DFT results

Task: estimate the TM result for MgMoCu2 (P4/mmm).
Answer: formation energy per atom 0.2 eV per atom

Task: estimate the HSE result for Cs2KOBr (P4/mmm) (lattice parameters set to Cs2KOI values).
Answer: theoretical direct gap E_g,dir 1.474 eV

Q: What does GFN1-xTB (tight binding) give for Ga2AlAs3 (C222)?
A: The θ_D from elastic constants is 287.7 K.

Task: estimate the r2SCAN+D3(BJ)-ATM result for ordered TiMoS2.5Te1.5 (P3m1) (uniaxial strain ∥ [1-100]: +2.25%).
Answer: theoretical bandgap 0.0 eV

Task: estimate the DFT-LDA result for TaS2 (R-3m) (-2.4% equibiaxial strain in (0001), other strain components zero).
Answer: density of states N(E) averaged over approximately E_F ± 0.2 eV 0.428 states/eV per atom, Fermi velocity averaged over the Fermi surface 5.964 10⁵ m/s, E(ε) − E(0) 15.66 meV/atom and average in-plane stress (σ_xx + σ_yy)/2 (tensile > 0) -5.758 GPa

Q: What does HSE give for La2InNiB2N2 (P-4m2)?
A: The mean atomic volume is 14 Å3/atom.

Task: estimate the r²SCAN result for Mg3La (Pm-3m).
Answer: density of states N(E) averaged over approximately E_F ± 0.2 eV 1.101 states/eV per atom, Fermi velocity averaged over the Fermi surface 3.483 10⁵ m/s, polarization-averaged intraband plasma energy 4.018 eV and ρ × λ (directional average) 13.14 10⁻¹⁶ Ω m²

Task: estimate the DFT-LDA result for Rb2SrSn2Se4 (C2/m) (remark: doubtful: it includes the strain energy of another functional's geometry).
Answer: formation energy per atom -1.1 eV per atom